First-principles data

Task: estimate the HSE06 hybrid DFT result for C substituting for N (site 5 of 5) in HfZr3NbN5 (space group Cm) (1 in 15) (remark: doubtful).
Answer: substitution energy E_sub 0.90 eV

Task: estimate the r2SCAN+rVV10 result for a neutral missing Cl atom (site 2 of 3) in monoclinic tin chloride SnCl2 (space group C2/m) (simulation box of 27 atoms).
Answer: mean outward relaxation of the nearest neighbours around the defect -0.358 Å and maximum change in position of a host atom 1.302 Å

Task: estimate the rev-vdW-DF2 result for a sheet of Sn2PtS6 (space group C2/m) (1 layer).
Answer: ionization potential 6.48 eV

Task: estimate the DFT (PBEsol) result for CsRbGeCl3Br (space group Amm2) (remark: doubtful).
Answer: effective mass of electrons 0.23 mₑ

Task: estimate the DFT (PBEsol) result for monoclinic Ti6C3N2 (space group C2/m).
Answer: lowest zone-center optical phonon frequency (negative if imaginary) 265.1 cm^-1

Task: estimate the PBEsol+DMFT result for tetragonal iron cobalt indium nitride FeCo2InN (space group P4/mmm).
Answer: largest paramagnetic-state d-shell local moment at long times 1.518 μB and largest instantaneous d-shell magnetic moment 2.166 μB

Task: estimate the HSE06 hybrid DFT result for monoclinic rubidium potassium silver antimonide Rb3KAg2Sb2 (space group Pm).
Answer: theoretical widest band gap in the vicinity of the Fermi level 1.722 eV and theoretical energy of the lowest unoccupied state relative to the highest occupied state 1.722 eV

Q: What does SevenNet-l3i5 (machine-learned potential) give for monoclinic intermetallic Pt2Ni2Cu5Al (space group C2)?
A: The bulk modulus B is 177 GPa.

Q: What does HSE06 hybrid DFT give for the (010) surface of Sc2MnNiO6 (space group P21/c) (10.7 Å film) (remark: not the ground state)?
A: The largest single-site spin moment (m_max) is 2.759 μB.

Task: estimate the DFT-LDA result for monoclinic mercury zinc telluride Hg2Zn3Te5 (space group Cm) (remark: doubtful: the gap is so narrow that the bands may be inverted).
Answer: effective mass of electrons 0.02 mₑ

Task: estimate the mTASK result for In2AlNP2 (space group Imm2).
Answer: effective mass of electrons 0.14 mₑ

Q: What does HSE06 hybrid DFT give for neutral Pt on the Rh site in tetragonal scandium rhodium platinum boride Sc2Rh4Pt2B (space group I4/mmm) (36-atom cell, chemical potentials of the pure elements) (remark: doubtful: it includes the strain energy of another functional's geometry)?
A: The defect formation energy is -0.43 eV.

Task: estimate the r2SCAN meta-GGA result for trigonal lithium barium niobium oxide LiBa3Nb2O9 (space group P-3m1).
Answer: density of states within about 0.4 eV of the Fermi energy 0.654 states/eV per atom

Task: estimate the DFT (PBEsol) result for N on the S site (site 1 of 2) in monoclinic PtLa4SeS2 (space group P2/m) (1 out of 8).
Answer: substitution energy E_sub 2.15 eV

Q: What does r2SCAN meta-GGA give for a neutral H interstitial in CsRbAuP (space group P21/m) (32-atom cell) (remark: doubtful)?
A: The net spin magnetic moment per cell is 0.500 μB and the largest single-site spin moment (m_max) is 0.020 μB.

Q: What does HSE06 hybrid DFT give for a neutral missing Mg atom in monoclinic magnesium lead tin telluride MgPb2SnTe4 (space group P2/m) (simulation box of 32 atoms)?
A: The theoretical widest band gap in the vicinity of the Fermi level is 0.492 eV and the theoretical energy of the lowest unoccupied state relative to the highest occupied state is 0.000 eV.

Task: estimate the HSE06 hybrid DFT result for the (100) surface of NaLi2CrO4 (space group I-42m) (10.0 Å film).
Answer: ionization potential 6.35 eV

Q: What does HSE06 hybrid DFT give for Tl2HgSe2 (space group Pbam)?
A: The volume is 33.6 Å3/atom.

Task: estimate the HSE06 hybrid DFT result for the (100) surface of Na3CrO4 (space group I-42m) (10.0 Å film).
Answer: ionization potential 4.61 eV

Task: estimate the DFT (PBEsol) result for Sc on the Zn site in monoclinic WZnO4 (with 25% scandium) (remark: doubtful: the moment doesn't fit the electron count, so bands are partly filled on this k-mesh).
Answer: net spin magnetic moment per cell 0.771 μB and largest single-site spin moment (m_max) 0.108 μB

Q: What does r2SCAN meta-GGA give for the (11-20) surface of BaAgZn2 (space group R-3m) (4.5 Å film)?
A: The surface energy γ is 0.69 J/m².

Q: What does HLE16 give for Li on the Cd site in tetragonal cesium cadmium chloride Cs3CdCl5 (space group I4/mcm) (1 out of 4)?
A: The net spin magnetic moment per cell is 1 μB and the largest single-site spin moment (m_max) is 0.116 μB.

Q: What does HLE17 give for La substituting for Sr in SrO2 (space group Cmcm) (1 in 12)?
A: The net spin magnetic moment per cell is 1.006 μB and the largest single-site spin moment (m_max) is 0.462 μB.

Q: What does DFT (PBEsol) give for a neutral missing In atom (site 1 of 2) in orthorhombic indium sulfide In2S3 (space group Fddd) (simulation box of 40 atoms) (remark: doubtful: the cell isn't fully relaxed)?
A: The net spin magnetic moment per cell is 1.643 μB and the largest single-site spin moment (m_max) is 0.387 μB.